DFT results

With PBE+D3(BJ), we obtain for GaAlIn4Se3S3 (Cm) (1.5 GPa) an a of 11.45 angstrom, a cell parameter along the b axis of 3.870 angstrom, a c-axis lattice parameter of 12.79 angstrom, a density ρ of 5.581 g/cm³, an average distance from each atom to its closest neighbor of 2.542 angstrom and a min. Se–1NN distance of 2.609 angstrom.
Calculations on Zr2PbBaO6 (P4/mmm) (9 GPa) with PBEsol yield an a of 4.101 angstrom, a c-axis lattice parameter of 8.197 angstrom, a density ρ of 7.505 g/cm³, an average distance from each atom to its closest neighbor of 2.215 angstrom, a min. O–1NN distance of 2.029 angstrom and a d_max from O to its first coordination shell of 2.069 angstrom.
Calculations on Mo2S3Se (P21/m) (+2.4% biaxial strain in the (001) plane) with r2SCAN+D3(BJ) yield an a of 5.674 angstrom, a cell parameter along the b axis of 3.278 angstrom, a c-axis lattice parameter of 12.43 angstrom, a density ρ of 5.271 g/cm³, an average distance from each atom to its closest neighbor of 2.437 angstrom and a min. Se–1NN distance of 2.536 angstrom.
Calculations on Na2H8AsPO10 (Pm) (at 9 GPa) with r2SCAN yield an a of 4.839 angstrom, a cell parameter along the b axis of 6.786 angstrom, a c-axis lattice parameter of 5.585 angstrom, a density ρ of 2.898 g/cm³, an average distance from each atom to its closest neighbor of 1.256 angstrom and a min. O–1NN distance of 0.979 angstrom.
With PBEsol, we obtain for AlGe2TaO6 (P4/mmm) (10 GPa) an a of 3.807 angstrom, a c-axis lattice parameter of 7.529 angstrom, a density ρ of 6.834 g/cm³, an average distance from each atom to its closest neighbor of 1.981 angstrom, a min. O–1NN distance of 1.807 angstrom and a d_max from O to its first coordination shell of 1.958 angstrom.
Calculations on Zn2SeTe (R3m) with PBE yield an a of 4.213 angstrom, a c-axis lattice parameter of 20.61 angstrom, a density ρ of 5.304 g/cm³ and an average distance from each atom to its closest neighbor of 2.531 angstrom.
Calculations on NaCl-type scandium phosphide (16 GPa) with PBEsol yield an a of 5.042 angstrom, a density ρ of 3.934 g/cm³, an average distance from each atom to its closest neighbor of 2.521 angstrom, a min. P–1NN distance of 2.521 angstrom, a d_max from P to its first coordination shell of 2.521 angstrom and a change in cell volume of -11.45 %. When ScP (Fm-3m) at ambient pressure is measured, the density is 3.28 g/cm³ (X-ray). When ScP (NaCl type, Fm-3m) at ambient pressure is measured, a = 5.312 Å.
Calculations on TaNbRu2 (P4/mmm) (+0.75% biaxial strain in the (001) plane) with PBEsol yield an a of 3.054 angstrom, a c-axis lattice parameter of 6.708 angstrom, a density ρ of 12.64 g/cm³, an average distance from each atom to its closest neighbor of 2.701 angstrom, a min. Ta–1NN distance of 2.668 angstrom and a d_max from Ta to its first coordination shell of 2.668 angstrom.
Calculations on Mg2HfGeO6 (R3) with PBE yield an a of 5.196 angstrom, a c-axis lattice parameter of 14.01 angstrom, a density ρ of 6.020 g/cm³, an average distance from each atom to its closest neighbor of 1.981 angstrom, a min. Hf–1NN distance of 2.040 angstrom and a d_max from Hf to its first coordination shell of 2.177 angstrom.
With PBE+D3(BJ), we obtain for MoNb3S8 (R3m) an a of 6.535 angstrom, a c-axis lattice parameter of 17.56 angstrom, a density ρ of 4.840 g/cm³ and an average distance from each atom to its closest neighbor of 2.432 angstrom.
Calculations on InTl2I3 (Cmmm) (4.5 GPa) with PBEsol yield an a of 5.572 angstrom, a cell parameter along the b axis of 16.73 angstrom, a c-axis lattice parameter of 3.940 angstrom, a density ρ of 8.179 g/cm³, an average distance from each atom to its closest neighbor of 3.407 angstrom and a min. I–1NN distance of 3.402 angstrom.
Calculations on Mg3PAs (Cmme) with PBE yield an a of 8.529 angstrom, a cell parameter along the b axis of 8.768 angstrom, a c-axis lattice parameter of 6.115 angstrom, a density ρ of 2.597 g/cm³, an average distance from each atom to its closest neighbor of 2.624 angstrom and a min. As–1NN distance of 2.677 angstrom.